Calculated properties

When a surface Ni atom (bonded to 6 Al and 4 Ni, and to C of the adsorbate; level with the adsorbate-free surface's top heavy atom) beside reacted COS (split into CO (on Ni) and S (on Al and Ni)) on clean (110) surface of NiAl (at a coverage of 1.08/nm²) is calculated with r2SCAN on r2SCAN+rVV10 geometries (remark: other products may be lower), the ground-state Bader charge of Ni is -1.22 e and the final-state Bader charge of Ni, including the core-hole charge is -0.55 e.
When a surface Ni atom (bonded to 5 Si; 0.1 Å below the surface's top heavy atom; one of 4 alike) of clean (010) face of orthorhombic NiSi (Pnma, shortest axis b) is calculated with r2SCAN on r2SCAN+rVV10 geometries (remark: the thin slab distorts; the surface is metastable, as it has a lower form), the ground-state Bader charge of Ni is -0.31 e and the final-state Bader charge of Ni, including the core-hole charge is 0.03 e.